First-principles data

monoclinic InSbNb2O8 (C2) by r2SCAN (remark: doubtful: the cell and its end members may not have kept one structure) => energy relative to the composition-weighted average of InNbO4 and SbNbO4 in their C2/c forms 22.42 meV per atom